Calculated properties

Within HISS, a Ge vacancy near the interface of HfO2/SiO2 on Si0.75Ge0.25(001) strained to Si (7.3 Å into the Si0.75Ge0.25 from interface 4, the lower (001) face of Si0.75Ge0.25 against SiO2, at a site bonded to 1 Ge + 3 Si, Fermi level at the VBM of Si0.75Ge0.25, against Ge) (remark: one site in one model; the defect moves or rebonds away from this site; not checked against measurements) is found to have an E_form(q = 0) of 4.11 eV.
Within PBEsol on r2SCAN geometries, substitutional Hf on the Mo site in amorphous MoN (average over sites) (remark: not checked against measurements; a learned potential made the glass) is found to have an E_sub (vs. bulk Hf and bulk Mo) of -1.79 eV.
the gas-phase protolysis Co(CH2CHCH2)(CO)3 + CH3CH(CH3)OH → Co(CH3CH(CH3)O)(CO)3 + CH3CHCH2 was studied in ωB97X-D3(BJ), where its entropy of reaction at 298 K and 1 bar equals 44.1 J/(mol K) and its zero-point energy correction to the reaction enthalpy equals -12.3 kJ mol⁻¹.
A Zn atom (bonded to 3 O and 1 H; to 3 O without the defect; 1.66 Å from the defect) at interstitial H (charge -1; as H on metal; nearest metals Zn at 1.6 Å, Zn at 1.7 Å, Zn at 2.4 Å, Zn at 2.5 Å and In at 3.1 Å) in amorphous In-Zn mixed oxide with a molar In-to-Zn ratio of 1:5 was studied in DFT (r2SCAN) (remark: such values missed their lab check; a learned potential made the glass; usually not the lowest form at this charge), where its C_Q (e²qQ/h) of ⁶⁷Zn equals 29.5 MHz and its ηQ equals 0.54.
An F atom (bonded to Ti; one of 2 alike) of intact adsorbed TiF4 on Ru(0001), with a quarter layer of O in hcp hollows (2×2) (coverage 0.99 per nm²) was studied in RPBE ΔSCF on r2SCAN+rVV10 geometries (remark: its lab check passed, but had no case like this; a bond of the surface opens), where its F 1s core-level binding energy relative to EF (calibrated against one experimental peak) equals 683.51 eV.
Within harmonic transition-state theory on rev-vdW-DF2, Pt(CH2CHCH2)(ad) + O(ad) → Pt(ad) + CH2CH(CH2)O(ad) on Pt(111) (remark: this method missed its lab check on barriers; the saddle has no imaginary mode on a rigid slab; the saddle is only one stage's, and another may be higher; the barrier may be too low, as DFT didn't follow the whole path; DFT didn't follow the whole path) is found to have a log10 k_fwd (s⁻¹ per site, unit coverages) at 200 °C of -10.9, a log10 k_fwd (s⁻¹ per site, unit coverages) at 300 °C of -6.9, a log10 k_fwd (s⁻¹ per site, unit coverages) at 400 °C of -4.1 and a log10 kb (s⁻¹ per site, unit coverages) at 300 °C of -0.7.
Within rev-vdW-DF2, the band of the Si-O stretch of O bonded to Hf and Si (mixed with the Hf-O stretch of O bonded to Hf and Si; one mode per cell) at the reacting site before the step Hf-O-H* + SiH(NMe2)3 → Hf-O-SiH(NMe2)2* + HNMe2 (earlier: HfCl4 binds at O-H and loses Cl as HCl, then H2O replaces the grafted group's Cl with OH, releasing HCl (three times)) on α-cristobalite SiO2(101) slab bearing 4.9 single silanols (≡Si-OH) per square nanometer of surface (computational cell 1.6 nm² in area) is found to have an avg. bond length (stretching bonds) of 1.621 Å.
Within rev-vdW-DF2, the reaction MoCp(NO)* → Mo(Cp)* + NO* on Mo(111) (remark: this method puts whole depositions too far uphill) is found to have a reaction energy with each species adsorbed separately of -0.72 eV.
The V_O-Ca_Hf associate in baddeleyite-type HfO2 (charge -1, spin 1/2, on the O site with 3 Hf at a mean 2.08 Å, about C1 symmetry, nucleus: Ca with 6 O at 2.18 to 2.35 Å, part of the defect, 4.01 Å from the atom with the most spin) was studied in r2SCAN on HSE06 geometries (remark: the isotropic part lacks core polarization), where its ⁴³Ca Fermi-contact hyperfine constant equals -19.5 MHz and its anisotropic ⁴³Ca hyperfine constant b (A∥ = a + 2b) equals -2.35 MHz.
A Mo_i center in α-NbO2 (I41/a) was studied in hybrid DFT (HSE06) (remark: this charge state isn't settled), where its nearest-neighbour Mo–O distance, charge state +4 equals 2.09 Å and its nearest-neighbour Mo–O distance, charge state +2 equals 2.08 Å.
Within PBEsol on HSE06 geometries, the N_C-Cl_C associate in 4H-CSi (4H polytype, charge -1, spin 1/2, on the hexagonal site of C and the hexagonal site of C, about C1 symmetry, nucleus: C with 4 Si at 1.88 to 1.89 Å, 4.42 Å from the atom with the most spin) is found to have an isotropic HFCC for ¹³C of 24.6 MHz, a ¹³C anisotropic hyperfine parameter b (A∥ = a + 2b) of 1.36 MHz and a Voronoi atomic spin population ρ of 0.016 electrons.
An O atom (bonded to 3 In; 3.28 Å from the defect) at an O vacancy (charge 0; the missing O was bonded to 2 In and 1 Ga; nearest metals In at 1.6 Å, Ga at 1.7 Å, In at 2.2 Å, In at 3.1 Å and Zn at 3.5 Å) in a-In–Ga–Zn–O with cation ratio In:Ga:Zn = 3:1:1 was studied in LAK on r2SCAN geometries (remark: such values missed their lab check; a learned potential made the glass), where its ¹⁷O quadrupolar coupling constant C_Q equals 3.74 MHz.
Within DFT (PBEsol), Ag solute atom at the [001] symmetric tilt Σ5 (310) grain boundary in face-centred cubic Ir (areal solute density 1/0.94 nm⁻²) (remark: only its sign in r2SCAN was checked against measurements) is found to have a Rice-Wang embrittlement energy per solute atom, signed negative for embrittlers and positive for cohesion enhancers, solute not redistributed after cleavage of -0.54 eV.
a single substitutional Zr impurity in the surface plane of Cu(111) was studied in rev-vdW-DF2, where its Zr height above the topmost atoms of the clean surface equals 0.41 Å, its displacement Δr of Zr from its nominal lattice site equals 0.41 Å, its Zr–Cu NN distance equals 2.63 Å, its Bader charge on Zr equals 1.29 e and its greatest distance moved by a host atom equals 0.05 Å.
Within G0W0@ωB97X-D3(BJ)//ωB97X-D3(BJ), gaseous TaO2 (name: tantalum dioxide) (remark: not checked against measurements) is found to have a binding energy of occupied level 7, counted from the highest, with levels of like energy grouped of 13.2 eV and a binding energy of occupied level 8, counted from the highest, with levels of like energy grouped of 27.3 eV.
the dissociation of adsorbed H2O2 into 2 adsorbed OH on Rh(111) with 3.0 preadsorbed CH2CHCH2 per nm² (slab area 1.01 × 10⁻¹⁴ cm² per cell) was studied in harmonic transition-state theory on RPBE//rev-vdW-DF2 (remark: any barrier to entering the layer is left out), where its log10 of the unblocked reaction probability per gas-surface encounter at 300 °C (no blocking by the layer) equals -5.3.
Within HISS, an O vacancy with added N near the interface of orthorhombic HfO2(100) on amorphous SiO2 (d = 0.3 Å from interface 1, in the o-HfO2 region) (remark: one site in one model; a metastable level in HSE06; the defect moves or rebonds away from this site; includes a wider rearrangement of the stack; the same calculation in HSE06 missed its lab check) is found to have a Fermi energy, from the orthorhombic HfO2 VBM, at which charge states +5 and +4 are equally stable of 2.73 eV, a Fermi energy, from the orthorhombic HfO2 VBM, at which charge states +4 and +3 are equally stable of 2.68 eV and a Fermi energy, from the orthorhombic HfO2 VBM, at which charge states +3 and +2 are equally stable of 2.81 eV.
An O atom (neighbours Zn at 1.85 Å (which has 3 O), Zn at 1.89 Å (4 O), Zn at 1.89 Å (4 O); 3.74 Å from the defect) at an O vacancy (charge 0; the missing O was bonded to 1 In and 3 Zn; nearest metals Zn at 1.8 Å, Zn at 1.9 Å, In at 2.2 Å, Zn at 2.8 Å and Zn at 3.4 Å) in amorphous In-Zn mixed oxide with a molar In-to-Zn ratio of 1:3 was studied in LAK on r2SCAN geometries (remark: such values missed their lab check; a learned potential made the glass), where its ¹⁷O quadrupolar coupling constant C_Q equals 3.06 MHz and its ηQ equals 0.76.
Within PBEsol at r2SCAN's lattice, Sc on Ga's site next to interstitial N in wurtzite GaN (P63mc) (charge +2, Cs symmetry, local vibrational mode: the highest of 3, mainly a stretch of N-N) is found to have a harmonic frequency ω of 1789 1/cm.
Within HSE06 on r2SCAN geometries, an In atom (with a share of the trapped electrons; neighbours O at 2.11, 2.18, 2.22 and 2.47 Å; nearest metal Ga at 2.68 Å; 3.66 Å from the defect) at interstitial H (charge -1; as a hydroxyl; nearest metals Ga at 2.2 Å, Ga at 2.3 Å, Ga at 2.3 Å, Ga at 2.6 Å and Ga at 2.7 Å) in amorphous In-Ga oxide (In:Ga = 1:5) (remark: such values missed their lab check, which had only other elements; a learned potential made the glass; metals trap two of the electrons, and in HSE06 such forms are almost never as stable as charge +1; includes a lasting rearrangement of the glass) is found to have a C_Q (e²qQ/h) of ¹¹⁵In of -295 MHz and a ηQ of 0.60.
Al on Hf's site in a stack of monoclinic HfO2(010) between Mo(110) electrodes (5.5 Å from the electrode's outer plane at interface 1, in the monoclinic HfO2, at a site bonded to 7 O, 9.4×10¹³ per cm²) was studied in DFT (r2SCAN) (remark: one site in one model; another charge is nearly as low), where its Bader electrons gained by the electrode from the defect equals -0.17, its net atomic charge of Al from Bader analysis equals 2.60 e and its nearest-neighbor distance of the Al atom, to O equals 1.850 Å.
Within ωB97M-V/SMD//B3LYP-D4, the aqueous cleavage of the Si-Si bond of Si(OH)3-SiH2PH2 (a cluster model of phosphorus-doped silicon) by OH⁻ (3 further explicit waters, etchant at 1 mol/L, associative path) (remark: this method missed its lab check) is found to have a gas-phase ΔEel part of the activation Gibbs energy at 25 °C of 30.2 kJ mol⁻¹, a continuum solvation term of the activation Gibbs energy ΔG‡ at 25 °C of 16.8 kJ mol⁻¹, a contribution of the zero-point energy change to the free energy of activation at 25 °C of -1.8 kJ mol⁻¹, a thermal enthalpy part of the Gibbs energy barrier at 25 °C of -3.9 kJ mol⁻¹ and a −TΔS‡ at 25 °C of 10.8 kJ mol⁻¹.
diffusion of the interstitial N along the coincidence interface of Si-terminated NiSi2(111) with Ta-terminated WC-type TaN(0001) (commensurate 7:12 interface supercell, rotated 10.9°, TaN strained -1%/-1%) was studied in RPBE (remark: the same calculation in r2SCAN missed its lab check; an idealized interface), where its point-defect segregation energy from bulk NiSi2 (negative if exothermic) equals -2.14 eV.
Within HSE06 on r2SCAN geometries, SiGe:Mg (F-43m, N_Mg = 7.3×10²⁰ cm⁻³, 3.12% of Si sites) (ordered alloy, periodically repeated neutral dopants, lattice constants fixed at the undoped r2SCAN values, no SOC) (remark: not checked against measurements; unreliable, as the coarse k-mesh may polarize the carriers falsely; its carriers are neither clearly free nor bound) is found to have a total moment μ_tot per dopant of 2 μ_B, a local magnetization on Mg of 0.05 μ_B and a magnetic moment on the nearest neighbors of Mg of 0.50 μ_B.